Task: estimate the DD-r²SCAN result for P on Se's site in zinc-blende ZnSe (space group F-43m) (in its lowest form at each charge) (remark: not checked against measurements).
Answer: Ω_rel for q = +1 with E_F at the valence-band maximum 15.4 Å^3, relaxation volume for q = +1, E_F at the CBM 26.6 Å^3, lowest (most negative or least positive) strain derivative of the formation energy among defect orientations, (001) biaxial tension, charge state +1, Fermi level at the valence band maximum -95 meV/%, upper bound over defect orientations of the formation energy change per unit tensile biaxial strain in the (001) plane, charge +1, Fermi level at VBM 31 meV/%, dE_f/dε for uniaxial stress ∥ [110] (ε > 0 in tension, q = +1, E_F = E_VBM, min. over orientations) -54 meV/% and formation energy change per unit tensile strain under [110] uniaxial stress, highest value over orientations, q = +1, E_F at the valence band maximum 44 meV/%

Task: estimate the HSE06 result for the Al–Al complex (Al_Zn–Al_Zn) in zinc-blende ZnS (space group No. 216) (most stable geometry for each charge state) (remark: not checked against measurements).
Answer: relaxation volume in charge state 0 0.8 Å^3, minimum dE_f/dε over defect orientations for biaxial tensile strain in the (001) plane, charge state 0 -15 meV/%, max. slope of formation energy vs. (001) biaxial tensile strain across orientational variants of the defect, charge 0 21 meV/%, strain derivative of the defect formation energy for uniaxial stress along [110] (tensile strain positive), charge state 0, minimum over defect orientations -17 meV/% and strain derivative of the defect formation energy for uniaxial stress along [110] (tensile strain positive), charge state 0, maximum over defect orientations 22 meV/%

Task: estimate the r²SCAN result for P diffusing interstitially in titanium (Ti) (space group No. 194) (top of the in-plane migration barrier, (001) plane, 6-fold Ti-coordinated P, host Ti off-lattice) (remark: rough, from a coarse k-mesh).
Answer: defect relaxation volume 17.7 Å^3

Task: estimate the r²SCAN result for Fe incorporated on the Ga sublattice in zinc-blende gallium(III) arsenide (space group No. 216) (most stable geometry for each charge state).
Answer: relaxation volume in charge state 0 -0.8 Å^3, slope of the defect formation energy versus biaxial strain in the (001) plane (tensile positive) for charge state 0 4 meV/% and ∂E_form/∂ε for [110] uniaxial loading with free lateral relaxation, tensile strain positive, charge 0 2 meV/%

Task: estimate the HSE06 result for the Zr–O complex (Zr_In–Oᵢ) in bixbyite indium(III) oxide (most stable geometry for each charge state) (remark: not checked against measurements).
Answer: Ω_rel for q = -1 with E_F at the valence-band maximum 7.1 Å^3, relaxation volume for q = -1, E_F at the CBM 1.2 Å^3, lowest (most negative or least positive) strain derivative of the formation energy among defect orientations, (001) biaxial tension, charge state -1, Fermi level at the valence band maximum -83 meV/%, upper bound over defect orientations of the formation energy change per unit tensile biaxial strain in the (001) plane, charge -1, Fermi level at VBM -73 meV/%, dE_f/dε for uniaxial stress ∥ [110] (ε > 0 in tension, q = -1, E_F = E_VBM, min. over orientations) -53 meV/% and formation energy change per unit tensile strain under [110] uniaxial stress, highest value over orientations, q = -1, E_F at the valence band maximum 1 meV/%

Task: estimate the HSE06 result for the Ca–Hf complex (Ca_Al–Hf_Al) in α-aluminum oxide (space group No. 167) (most stable geometry for each charge state) (remark: not checked against measurements).
Answer: Ω_rel for q = -1 with E_F at the valence-band maximum 24.4 Å^3 and relaxation volume for q = -1, E_F at the CBM 16.2 Å^3

Q: What does HSE06 give for the Hf–N complex (Hf_Si–N_O) in α-quartz silicon dioxide (space group No. 154) (most stable geometry for each charge state) (remark: the pair may not be bound; not checked against measurements)?
A: The relaxation volume in charge state 0 is 25.9 Å^3.

Q: What does r²SCAN give for vanadium incorporated on the Si sublattice in 4H-silicon carbide (space group No. 186) (most stable geometry for each charge state) (remark: not checked against measurements)?
A: The Ω_rel for q = -1 with E_F at the valence-band maximum is 6.0 Å^3, the relaxation volume for q = -1, E_F at the CBM is 5.7 Å^3, the strain derivative of the defect formation energy, dE_f/dε, for biaxial tension in the (001) plane, q = -1, E_F at the VBM is -149 meV/% and the ∂E_form/∂ε for [100] uniaxial loading with free lateral relaxation, tensile strain positive, charge -1, Fermi energy at the VBM is -60 meV/%.

Task: estimate the DD-r²SCAN result for the Si–C complex (Si_C–Cᵢ) in carbon (C) (space group No. 227) (most stable geometry for each charge state).
Answer: Ω_rel for q = +1 with E_F at the valence-band maximum 19.1 Å^3, relaxation volume for q = +1, E_F at the CBM 20.0 Å^3, lowest (most negative or least positive) strain derivative of the formation energy among defect orientations, (001) biaxial tension, charge state +1, Fermi level at the valence band maximum -1166 meV/%, upper bound over defect orientations of the formation energy change per unit tensile biaxial strain in the (001) plane, charge +1, Fermi level at VBM -667 meV/%, dE_f/dε for uniaxial stress ∥ [110] (ε > 0 in tension, q = +1, E_F = E_VBM, min. over orientations) -611 meV/% and formation energy change per unit tensile strain under [110] uniaxial stress, highest value over orientations, q = +1, E_F at the valence band maximum -282 meV/%

Task: estimate the r²SCAN result for the In–S complex (In_Hf–S_O) in monoclinic hafnia (most stable geometry for each charge state) (remark: not checked against measurements).
Answer: Ω_rel for q = +3 with E_F at the valence-band maximum 13.6 Å^3, relaxation volume for q = +3, E_F at the CBM 16.2 Å^3, strain derivative of the defect formation energy, dE_f/dε, for biaxial tension in the (001) plane, q = +3, E_F at the VBM -151 meV/% and ∂E_form/∂ε for [100] uniaxial loading with free lateral relaxation, tensile strain positive, charge +3, Fermi energy at the VBM 36 meV/%

Q: What does HSE06 give for the Ga–Ga complex (Ga_Mg–Ga_Mg) in B1 magnesia (most stable geometry for each charge state) (remark: not checked against measurements)?
A: The relaxation volume in charge state 0 is 12.5 Å^3, the minimum dE_f/dε over defect orientations for biaxial tensile strain in the (001) plane, charge state 0 is -178 meV/%, the max. slope of formation energy vs. (001) biaxial tensile strain across orientational variants of the defect, charge 0 is -175 meV/%, the strain derivative of the defect formation energy for uniaxial stress along [110] (tensile strain positive), charge state 0, minimum over defect orientations is -103 meV/% and the strain derivative of the defect formation energy for uniaxial stress along [110] (tensile strain positive), charge state 0, maximum over defect orientations is -64 meV/%.

Q: What does HSE06 give for the Ge–Ge complex (Ge_La–Ge_La) in hexagonal lanthana (space group No. 164) (most stable geometry for each charge state) (remark: the pair may not be bound; not checked against measurements)?
A: The Ω_rel for q = +2 with E_F at the valence-band maximum is -1.2 Å^3, the relaxation volume for q = +2, E_F at the CBM is 0.5 Å^3, the strain derivative of the defect formation energy, dE_f/dε, for biaxial tension in the (001) plane, q = +2, E_F at the VBM is 338 meV/%, the dE_f/dε for uniaxial stress ∥ [100] (ε > 0 in tension, q = +2, E_F = E_VBM, min. over orientations) is -120 meV/% and the formation energy change per unit tensile strain under [100] uniaxial stress, highest value over orientations, q = +2, E_F at the valence band maximum is 151 meV/%.

Q: What does r²SCAN give for the Cd–Cd complex (Cd_Ga–Cd_Ga) in wurtzite gallium(III) nitride (most stable geometry for each charge state) (remark: not checked against measurements)?
A: The Ω_rel for q = -1 with E_F at the valence-band maximum is 16.6 Å^3, the relaxation volume for q = -1, E_F at the CBM is 10.9 Å^3, the strain derivative of the defect formation energy, dE_f/dε, for biaxial tension in the (001) plane, q = -1, E_F at the VBM is -313 meV/%, the dE_f/dε for uniaxial stress ∥ [100] (ε > 0 in tension, q = -1, E_F = E_VBM, min. over orientations) is -117 meV/% and the formation energy change per unit tensile strain under [100] uniaxial stress, highest value over orientations, q = -1, E_F at the valence band maximum is -100 meV/%.

Task: estimate the r²SCAN result for the Ca–Ge complex (Ca_Zr–Ge_Zr) in monoclinic zirconium dioxide (most stable geometry for each charge state) (remark: the pair may not be bound; not checked against measurements).
Answer: Ω_rel for q = -4 with E_F at the valence-band maximum 21.5 Å^3, relaxation volume for q = -4, E_F at the CBM 21.0 Å^3, strain derivative of the defect formation energy, dE_f/dε, for biaxial tension in the (001) plane, q = -4, E_F at the VBM -388 meV/% and ∂E_form/∂ε for [100] uniaxial loading with free lateral relaxation, tensile strain positive, charge -4, Fermi energy at the VBM -256 meV/%

Q: What does DD-r²SCAN give for Ti on Cd's site in zinc-blende CdTe (space group F-43m) (in its lowest form at each charge) (remark: not checked against measurements)?
A: The relaxation volume in charge state 0 is -0.9 Å^3, the slope of the defect formation energy versus biaxial strain in the (001) plane (tensile positive) for charge state 0 is 2 meV/% and the ∂E_form/∂ε for [110] uniaxial loading with free lateral relaxation, tensile strain positive, charge 0 is 1 meV/%.

Q: What does DD-r²SCAN give for the S–O complex (S_Ge–Oᵢ) in α-germanium (most stable geometry for each charge state)?
A: The Ω_rel for q = +2 with E_F at the valence-band maximum is 16.7 Å^3, the relaxation volume for q = +2, E_F at the CBM is 32.2 Å^3, the lowest (most negative or least positive) strain derivative of the formation energy among defect orientations, (001) biaxial tension, charge state +2, Fermi level at the valence band maximum is -103 meV/%, the upper bound over defect orientations of the formation energy change per unit tensile biaxial strain in the (001) plane, charge +2, Fermi level at VBM is -99 meV/%, the dE_f/dε for uniaxial stress ∥ [110] (ε > 0 in tension, q = +2, E_F = E_VBM, min. over orientations) is -89 meV/% and the formation energy change per unit tensile strain under [110] uniaxial stress, highest value over orientations, q = +2, E_F at the valence band maximum is -7 meV/%.